Crystal, Symmetry, Case, Functional, Remark, Conduction-band effective mass [m_0]
AgBi2O3F, P21/m, -, HSEsol+SOC, -, 0.92
Rb₂Hg₃Sn₂S₈, P1̄, -, GGA-PBEsol, -, 0.29
BaSrScBiO₆, R3, -, SOGGA, -, 0.60
Rb₂CuAuCl₂Br₄, I4/mmm, -, HSE, -, 0.31
SnZnSSe, R3m, -, rev-vdW-DF2, doubtful, 0.39
K2SrZn2S4, C2/m, -, r²SCAN, -, 0.31
Ag₂AlBS₄, C2, -, GGA-PBEsol, doubtful: it relaxed to a cell whose proportions differ from the given one's by over 8%, 0.23
TiSn₄S₉Se, Cm, -, r2SCAN+D3(BJ), -, 0.86
Sb4STe5, Cm, "sheet, 2 layers", rVV10, doubtful: the gap is so narrow that the bands may be inverted, 0.11
Cs₄HgP₂, R3̄m, -, LDA, -, 0.29
Cs5AuBr4, I4/mmm, -, HSE12, -, 0.49
PoSbBr, P3m1, -, r2SCAN+D3(BJ), -, 0.11
KRbCdSiS₄, I222, -, MGGAC, -, 0.45
CuZnCdInS₄, I4̄, -, HSE, -, 0.17
KNa₃OBr₂, Immm, -, rSCAN, -, 0.36
HfSSe, C2/m, -, HSE06+D3(BJ), -, 0.54